Calculated properties

When Sc at the La position in hexagonal La2O3 (charge +1, spin 1/2, about Cs symmetry, nucleus: Sc with 4 O at 1.99 to 2.02 Å, part of the defect, 3.15 Å from the atom with the most spin) is calculated with hybrid DFT (HSE06) (remark: transition-metal guests' couplings missed their lab check), the smallest-magnitude principal value of the ⁴⁵Sc hyperfine tensor is -7.87 MHz, the middle-magnitude principal ⁴⁵Sc HFCC is -8.61 MHz, the eigenvalue of the hyperfine matrix A(⁴⁵Sc) with the largest absolute value is -9.42 MHz and the core-polarisation contribution to A_iso(⁴⁵Sc) is 0.92 MHz.

When Sc at the Al position next to Li at the Al position in wurtzite AlN (P63mc, No. 186) (charge -1, spin 1/2, about Cs symmetry, nucleus: Sc with 5 N at 2.03 to 2.78 Å, part of the defect, 2.05 Å from the atom with the most spin) is calculated with hybrid DFT (HSE06) (remark: transition-metal guests' couplings missed their lab check), the smallest-magnitude principal value of the ⁴⁵Sc hyperfine tensor is -9.98 MHz, the middle-magnitude principal ⁴⁵Sc HFCC is -23.6 MHz, the eigenvalue of the hyperfine matrix A(⁴⁵Sc) with the largest absolute value is -23.7 MHz and the core-polarisation contribution to A_iso(⁴⁵Sc) is 0.01 MHz.

We ran hybrid DFT (HSE06) on Sc at the Hf position next to La at the Zr position in ZrHfO4 (Pc, No. 7) (polar orthorhombic phase, Hf and Zr in alternate (001) planes, charge -1, spin 1/2, about C1 symmetry, nucleus: Sc with 7 O at 2.03 to 2.40 Å, part of the defect, 2.09 Å from the atom with the most spin) (remark: transition-metal guests' couplings missed their lab check; this charge is never the stable one) and found that its smallest-magnitude principal value of the ⁴⁵Sc hyperfine tensor is -14.3 MHz, its middle-magnitude principal ⁴⁵Sc HFCC is -17.2 MHz, its eigenvalue of the hyperfine matrix A(⁴⁵Sc) with the largest absolute value is -18.4 MHz and its core-polarisation contribution to A_iso(⁴⁵Sc) is 1.41 MHz.